DFT results

When a slab model of the (11-20) surface of SrIn2SnO6 (about 11 Å thick (on the ordered crystal's own axes)) is calculated with HSEsol, the EA is 4.31 eV.

We ran DFT-PBEsol on the (110) face of tetragonal TaO2 (space group I41/a) (6.8 Å film) and found that its EA is 3.88 eV.

When a 2D slab of monoclinic Hf2S3Se (space group Pm) (2 layers) is calculated with DFT (LDA), the EA is 5.41 eV.

We ran PBEsol+U on the (100) face of PbFCl-type CeOCl (space group P4/nmm) (4.0 Å film) and found that its EA is 2.16 eV.

When the (001) surface of NbO2 (space group P21/c) (10.1 Å film) is calculated with vdW-DF-cx, the EA is 4.26 eV.

We ran DFT-HSE06 on the (110) face of monoclinic OsRuP4 (space group P2/m) (5.0 Å film) and found that its EA is 4.46 eV.

When a slab model of the (001) surface of YScSb2 (about 8 Å thick ({110} on the underlying cubic axes), with As for the outermost Sb) is calculated with HSEsol, the EA is 3.43 eV.

We ran DFT-HSE06 on In-site Ga (GaIn) (site 1 of 4) in a sheet of In4Se3S (6.25% Ga) and found that its EA is 4.19 eV.

When the (100) surface of AgAlO2 (space group Pna21) (5.3 Å film) is calculated with HISS+SOC, the EA is 2.85 eV.

We ran TM on the (11-20) face of rhombohedral KBiTe2 (space group R-3m) (9.0 Å film) and found that its EA is 3.04 eV.

When the (11-20) face of rhombohedral HgZn4Se2Te3 (space group R3m) (6.3 Å film) is calculated with DFT-PBEsol, the EA is 3.80 eV.

We ran r²SCAN+D3(BJ) on a 2D slab of trigonal Pd3V2S8 (space group P-3m1) (2 layers) and found that its EA is 5.40 eV.